First-principles data

Crystal  Space group  Functional  ΔHf [eV/atom]
monoclinic Hf₄FeCuP₂  Pm  r²SCAN  -0.82